Simulation summary

| formula | space group | system | theory | remark | E_form [eV] |
|---|---|---|---|---|---|
| TaP2 | I4/mmm | neutral B interstitial, 27-atom cell, P-rich | GGA-PBEsol | doubtful: it includes the strain energy of another functional's geometry | 2.6 |
| TiZrN₂O | Cc | neutral N monovacancy (site 2 of 2), 30 atoms per supercell, pure elements as reference | LDA | doubtful: it includes the strain energy of another functional's geometry | 3.5 |
| Ca2Ti2MnO8 | C2/m | neutral H interstitial, 26-atom cell, from the pure elements | r²SCAN | doubtful: it includes the strain energy of another functional's geometry | 1.0 |
| NbCrC₂ | R3̄m | neutral O interstitial, 28 atoms per supercell, pure elements as reference | GGA-PBEsol | doubtful: it includes the strain energy of another functional's geometry | 2.4 |
| Li₃SbTe₄ | P4̄3m | neutral Te-on-Sb antisite defect, 32 atoms per supercell, pure elements as reference | PBE+D3(BJ) | doubtful: it includes the strain energy of another functional's geometry | 1.1 |
| BiSb₃Te₆ | - | neutral Te monovacancy (site 5 of 6) in a sheet, 20 atoms per supercell, pure elements as reference | MACE-MPA-0 (machine-learned potential) | - | 1.0 |
| ordered MgGe₀.₅Si₀.₅N₂ | P2₁ | neutral Ge monovacancy, 32 atoms per supercell, pure elements as reference | PBE+D3(BJ) | doubtful: it includes the strain energy of another functional's geometry | 9.1 |
| ordered Zr₀.₂₅Ti₀.₇₅Si₂ | C222 | neutral Ti monovacancy (10-fold site), 36 atoms per supercell, pure elements as reference | SevenNet-0 (machine-learned potential) | - | 3.1 |
| ordered In₀.₅Ga₀.₅AlO₃ | R3 | neutral Ga-on-Al antisite defect (site 2 of 2), 40 atoms per supercell, pure elements as reference | GGA-PBEsol | - | 3.0 |
| Sn3Se2Te | Immm | neutral Sn vacancy (site 2 of 2), 30-atom cell, from the pure elements | PET-OMAD-S (machine-learned potential) | - | 0.6 |
| ordered Ta₀.₅Nb₀.₅N | P6̄m2 | neutral Ta monovacancy, 36 atoms per supercell, pure elements as reference | GGA-PBEsol | - | 3.7 |
| In2Ga2SSe3 | P3m1 | neutral Se vacancy (site 2 of 3), 32-atom cell, from the pure elements | PBE+D3(BJ) | doubtful | 3.0 |